- Si, H–C defect pair (H_i–C_Si), charge -1, C3v symmetry, local vibrational mode: the 3rd highest of 4, 2-fold degenerate: HSE06 at r2SCAN's lattice vibrational wavenumber in the harmonic approximation using a cell with 64 sites and a single k point 688 cm⁻¹